According to transition-state theory on r2SCAN+rVV10, the reaction O-H* + HfCp(NMe2)3 → O-Hf(C5H5)(NMe2)2* + HNMe2 (HfCp(NMe2)3 = (cyclopentadienyl)tris(dimethylamido)hafnium) at a full inhibitor layer of 2,2,6,6-tetramethyl-3,5-heptanedione (enol) (bound by Hthd + OH* → C11H19O2* + H2O; 1.4 per nm²), less one molecule per cell, on amorphous SiO₂ film surface with an areal OH density of 4.1/nm² (at a gas pressure of 10 Pa, in a 1.45 nm² simulation cell) (remark: not checked against measurements; from a constrained structure, not a true saddle; one patch of a glass that a learned potential made; the slab has a lower form; with estimated vibrations) has an Arrhenius activation energy of the surface reaction starting from the adsorbed state at 250 °C of 0.06 eV, a log10(ν / s⁻¹) of the reaction out of the adsorbed state at 250 °C of 10.2, a log10 of the rate constant from the adsorbed state in s⁻¹ at 250 °C of 9.7, a log10(k_−1/s⁻¹) for the reverse step at 250 °C of 5.8 and a log10 γ (γ = reaction probability per collision) at 250 °C of -0.6.
According to r2SCAN, an ordered alloy with P on 1 of 8 N sites in AlN (space group No. 186) (wurtzite, charge-neutral Al₈N₇P supercell, space group P3m1, uniaxial tension along [0001], other stress components relaxed) has a dilatation at 1% applied strain in tension of 0.6 %, a dilatation at 2.5% applied strain in tension of 1.6 %, a dilatation at 5% applied strain in tension of 3.3 %, a dilatation at 7.5% applied strain in tension of 5.1 %, a dilatation at 10% applied strain in tension of 7.0 % and a dilatation at 11.2% applied strain in tension of 8.0 %.
According to r2SCAN+rVV10, SiCl₄ on bare WC(0001) (W termination) (molecular adsorption, coverage 1.14 nm⁻²) (remark: this method missed its lab check; at best metastable, as a reacted form is lower in r2SCAN+rVV10) has an energy of adsorption, negative when adsorption is favorable of -0.82 eV.
According to ωB97M-V//PBE0-D3(BJ), gaseous CrI has a ground-state multiplicity of 6.
According to r2SCAN+rVV10//rev-vdW-DF2, NH₂ adsorbed on the Mo(110) surface precovered with 3.6 × 10^14 Br atoms/cm² (surface cell area 1.12 nm²) (remark: the same calculation in rev-vdW-DF2 missed its lab check on clean surfaces) has a ΔE_form (ref. NH₃(g) and H₂(g)) of -1.26 eV and an adsorption energy penalty vs. the clean surface (positive = weaker binding) of 0.05 eV.
According to r2SCAN+rVV10, the reaction SiH4(g) → SiH3* + H* (dissociative adsorption) at neighbouring atoms of two dimers in one row (bare Si and bare Si) on otherwise H-passivated Si(001)-2×1 surface (2.36 nm² surface cell) (remark: this method missed its lab check on barriers; the saddle may be that of another motion) has a forward reaction barrier from the adsorbed state of 0.15 eV, a transition state energy with respect to the isolated reactants of -0.09 eV, an activation energy of the reverse reaction of 2.39 eV and an overall energy barrier (largest rise from any state to a later one) of 0.15 eV.
According to r2SCAN+rVV10, one magnesium atom on free-standing graphene with a six-atom hole (one ring) whose 6 rim atoms each carry one hydrogen atom (remark: this method missed its lab check) has an E_b at the lowest-energy site, relative to the free atom (positive = bound) of 0.22 eV, a transition-state energy for penetration relative to the free atom of 1.89 eV, an energy at the most stable site relative to bulk Mg of 1.60 eV, a saddle-point energy for Mg permeation through the sheet, relative to bulk Mg of 3.71 eV, a lowest-energy-site energy with respect to an adatom on the pristine monolayer of -0.08 eV and a transition-state energy for passing through the sheet, relative to an adatom on the pristine sheet of 2.04 eV.
According to B2GP-PLYP-D3(BJ)//ωB97X-D3(BJ), the gas-phase dissociative electron attachment e⁻ + NbFCl4 → NbFCl3⁻ + Cl (remark: not checked against measurements) has a thermochemical threshold at 0 K of 0.91 eV.
At the PBE0-D3(BJ) level, the gas-phase reaction SiF3(OtBu) → SiF2(OtBu) + F shows an initial-state Si-F bond length for the ligand that is lost of 1.577 angstrom, a sum of Wiberg-Mayer bond orders to the leaving ligand of 0.67, a relaxed stretching force constant of the bond being broken of 572 N/m, a Bader charge of the leaving ligand in the reactant of -0.85 e and an electronic dissociation energy to unrelaxed fragments of 669 kJ/mol.
At the PBEsol ΔSCF on r2SCAN+rVV10 geometries level, a surface Zn atom (bonded to 3 O, and to F of the adsorbate; 1.5 Å below the adsorbate-free surface's top heavy atom) beside intact adsorbed MoF6 on clean amorphous InGaZnO₄ surface (adsorbate coverage of 0.86 per nm²) (remark: its lab check passed, but had no case like this; one small patch, and a learned potential made the glass; partly dissociated, with a bond stretched by over 18%; its calibration, in a metal, may not carry over; a bond of the surface opens) shows a Zn 2p3/2 binding energy (referenced to the vacuum level of the adsorbate-free surface, calibrated to one measured line) of 1027.38 eV.
According to r2SCAN, Ti on an Al site at the Σ5 (310)[001] symmetric tilt grain boundary of θ-phase CuAl₂ (solute at the Al site with the most free volume, 1 atom per 0.91 nm²) (remark: not checked against measurements) has an energy of the segregated solute minus that of the solute on a substitutional site in bulk CuAl₂ of -0.51 eV.
According to PBEsol on HSE06 geometries, a B–B defect pair (BC–BC) in 4H-SiC (space group No. 186) (4H polytype, charge +1, spin 1/2, on the quasi-cubic site of C and the quasi-cubic site of C, about C1 symmetry, nucleus: Si with 3 C at 1.88 to 1.89 Å and 1 B at 1.95 Å, 3.46 Å from the atom with the most spin) (remark: probably depends on the cell's size) has a ∫(ρ↑ − ρ↓) dV over the atom's Voronoi cell of 0.014 electrons.
At the RPBE level, the V adatom on (001)-oriented D022 Al₃V with an outermost layer of Al (ideal surface with the energetically preferred termination) (remark: not checked against measurements; its lowest form is V on Al's site plus Al adatom; uses lower magnetic states in which it wasn't relaxed; this ideal face wouldn't be stable in equilibrium) shows an effective formation energy for the stoichiometric composition of the bulk at 300 °C, relative to that bulk of 0.97 eV.
At the r2SCAN+rVV10 level, the reaction O-H* + Hf(MeCp)2Me2 → O-Hf(MeCp)2Me* + CH4 (Hf(MeCp)2Me2 = dimethylbis(methylcyclopentadienyl)hafnium) on hydroxylated m-ZrO₂(1̄11) with 4.5 × 10¹⁴ bridging OH/cm² (1.33 nm² supercell) (remark: not checked against measurements) shows a ΔE, separated reactants → adsorbed products of -2.67 eV, a reaction energy from the separated reactants to the separated products of -2.58 eV and a desorption energy of the gaseous by-product of 0.09 eV.
At the HSE06-D3(BJ)//r2SCAN+rVV10 level, the reaction Zr* + 4 F* + Sn(acac)2(g) → Zr vacancy + ZrF3(acac)(g) + SnF(acac)(g) at a top Zr atom (originally bonded to 6 F) on β-ZrF₄(1̄11) surface (1.80 nm² surface cell) (remark: r2SCAN+rVV10 missed its lab check on which materials etch) shows an overall energy of reaction per atom etched of 1.96 eV.
According to r2SCAN + dilute-defect thermodynamics with r2SCAN vibrations, an Os-on-Al antisite defect (OsAl) in OsAl (space group No. 221) (remark: not checked against measurements; uses lower magnetic states in which it wasn't relaxed) has a log₁₀ of the thermal-equilibrium defect concentration per lattice site at 400 °C at exact stoichiometry of -6.5, a log10 of the equilibrium defect site fraction (per lattice site) at 400 °C, 0.2 at.% Al excess of -10.2 and a log10 of the equilibrium defect site fraction (per lattice site) at 400 °C, 0.2 at.% Os excess of -2.7.
According to rev-vdW-DF2, the reaction CoCp(CO)* → Co(CO)* + (Cp)* on Co(0001) (remark: this method missed its lab check; the saddle has no imaginary mode on a rigid slab; the barrier may be far too high, as the path may not begin at the reactant's lowest pose) has a forward barrier E_a,fwd, referenced to the adsorbed reactant of 0.70 eV.
According to HSE06, Y substituting for Al (YAl) in α-Al₂O₃ (space group No. 167) (charge +1, spin 1/2, about C1 symmetry, nucleus: O with 4 Al at 1.87 to 2.01 Å, 2.49 Å from the atom with the most spin) (remark: the sign means little, as η is near 1) has a ¹⁷O NQCC of 1.17 MHz and an EFG asymmetry parameter η of 0.92.
At the r2SCAN level, polar Pca2₁ Hf₀.₅Zr₀.₅O₂ containing Lu on 6.25% of cation sites together with compensating O-site vacancies on 1.56% of O sites (zero external stress, one Hf₁₅Zr₁₅Lu₂O₆₃ SQS supercell, one domain, index 1 for the long axis and 3 for the polar axis, pointing along P relative to fluorite) (remark: not checked against measurements) shows an elastic constant C11 of 359 GPa, an elastic constant C22 of 388 GPa, an elastic constant C33 of 388 GPa, an elastic constant C23 of 129 GPa, an elastic constant C13 of 109 GPa and an elastic constant C12 of 142 GPa.
According to r2SCAN, the Fe (bcc) Sigma 11 CSL grain boundary (symmetric tilt, plane (113), rotation axis [11̄0]) (remark: r2SCAN probably overstates its magnetism) has a r_min(Fe–Fe) of 2.27 angstrom.
At the scalar-relativistic r2SCAN level, an isolated Pt⁰–Pb⁰ atom pair (lowest state found, E(AB) − E(A) − E(B)) (remark: not checked against measurements; lacks spin-orbit coupling, which matters here) shows a V(r = 1.2 Å) of 159.8 eV, a V(r = 1.3 Å) of 103.5 eV, a V(r = 1.4 Å) of 66.76 eV, a V(r = 1.5 Å) of 42.07 eV, a V(r = 1.6 Å) of 25.24 eV and a V(r = 1.8 Å) of 6.899 eV.
At the r2SCAN+rVV10 level, a free-standing (001) film of 8 cation layers cut from tetragonal (P42/nmc) HfO2 (indexed on a 3.6 × 3.6 × 5.2 Å cell, bare) (remark: not checked against measurements; the k-mesh can miss a band edge) shows a mean electron affinity χ of the two faces, referenced to the bulk conduction band minimum of 3.18 eV.
According to rev-vdW-DF2, CH2CHNH2 adsorbed on Si-terminated NiSi2(111) (remark: this method missed its lab check on binding energies) has a ΔG_ads (harmonic approximation, 200 °C, 10 Pa) of 0.37 eV, a ΔG_ads (harmonic approximation, 300 °C, 10 Pa) of 0.66 eV and a ΔG_ads (harmonic approximation, 400 °C, 10 Pa) of 0.96 eV.
According to HSE06 on r2SCAN geometries, a Zn atom (neighbours O at 1.92, 1.93, 1.97 and 1.97 Å; nearest metal Ga at 2.93 Å; 4.37 Å from the defect) at an O vacancy holding one H (charge 0; as H on metal; the missing O was bonded to 2 In, 1 Ga and 1 Zn; nearest metals Zn at 2.1 Å, In at 2.2 Å, In at 2.2 Å, Ga at 2.2 Å and Zn at 3.4 Å) in amorphous In-Ga-Zn oxide (In:Ga:Zn = 2:1:3) (remark: not checked against measurements; a learned potential made the glass; the isotropic part lacks core polarization; this form is never the stable one in HSE06) has a ⁶⁷Zn Fermi contact coupling constant of -9.7 MHz, a smallest-magnitude ⁶⁷Zn A-tensor principal component of -9.4 MHz, a principal ⁶⁷Zn HFCC (middle in magnitude) of -9.6 MHz and a principal ⁶⁷Zn hyperfine coupling constant of largest magnitude of -10.2 MHz.
At the harmonic transition-state theory on rev-vdW-DF2 level, dissociation of adsorbed SiF₃I into adsorbed SiF₂I and an adsorbed F atom on Si-terminated PtSi(011) (axes b < a < c) (remark: this method missed its lab check on barriers; further bonds break past the saddle) shows a decadic logarithm of the forward rate coefficient in s⁻¹ at 200 °C of 5.0, a decadic logarithm of the forward rate coefficient in s⁻¹ at 300 °C of 6.4, a decadic logarithm of the forward rate coefficient in s⁻¹ at 400 °C of 7.3, a 300 °C reverse rate constant per site at unit coverages, log10(k/s⁻¹) of -3.8 and a log10 of the reactive uptake coefficient per gas-surface collision at T = 300 °C of -7.3.
According to r2SCAN, an additional antimony atom in the amorphous WN matrix (largest interstitial voids as initial sites, relaxed, arithmetic mean over sites) (remark: a learned potential made the glass) has a net atomic charge of Sb from Bader analysis, saddle point of the easiest hop of 0.35 e, a Sb Bader volume in the transition state for the lowest-barrier migration hop of 20.8 Å³, a local magnetic moment of Sb at the transition state of the lowest-barrier jump of 0.0 μ_B and a nearest-neighbor distance of Sb at the saddle point of the lowest-barrier hop of 2.43 angstrom.
At the PBE0-D3(BJ)//ωB97X-D3(BJ) level, the gas-phase dissociative ionization e⁻ + Mo(iPr)Cl5 → MoCl5 + iPr⁺ + 2 e⁻ (remark: not checked against measurements) shows a thermochemical threshold at 0 K of 7.80 eV.
According to r2SCAN+rVV10, wurtzite Al₀.₇₅Sc₀.₂₅N doped with Ti (18.8% of cation sites), charge-compensated by cation vacancies (6.25% of cation sites) (σ = 0, monodomain, single SQS configuration, Al₂₄Sc₁₂Ti₉N₄₈) (remark: not checked against measurements) has an e33 of 3.55 C/m², an e31 of -0.56 C/m², an e15 of -0.11 C/m² and an e31,f piezoelectric coefficient of a substrate-clamped film of -3.94 C/m².
At the rev-vdW-DF2 level, tetramethylethylenediamine adsorbed on bare Cu(111) (molecular adsorption, coverage 0.67 nm⁻²) shows a shortest N-Cu bond length between adsorbate and surface of 2.34 angstrom.
According to harmonic transition-state theory on optB88-vdW//rev-vdW-DF2, TiCl₄(ads) → TiCl₃(ads) + Cl(ads) on TiSi₂(111) (C54 phase, Si termination, Ti precoverage 17.6 nm⁻²) (surface cell area 1.36 nm²) (remark: the same calculation in rev-vdW-DF2 missed its lab check on clean surfaces' barriers; the program warned about an electronic state; may be too fast, as any rise to the separated fragments isn't counted) has a log10 of the reactive uptake coefficient per gas-surface collision at T = 300 °C of 0.0.
According to PBE0-D3(BJ)//ωB97X-D3(BJ), gaseous SiH3(NSi2H6) (name: trisilylamine (TSA)) (remark: not checked against measurements; the ion is at best metastable) has an EA_ad of -0.54 eV and a vertical detachment energy (VDE) of the anion of 1.14 eV.
At the ωB97X-D3(BJ) level, the gas-phase reaction SiCl3(CH2CH2CH3) + Si(O)(OSiH3)3 → SiCl3(CH2CH2CH2) + Si(OH)(OSiH3)3 (second reactant: a molecular model of a non-bridging oxygen, which is an Si-O radical; surface modeled: silica) shows an entropy change of the reaction at 298 K and 1 bar of 10.0 J/(mol K) and a zero-point energy correction to the reaction enthalpy of -9.3 kJ/mol.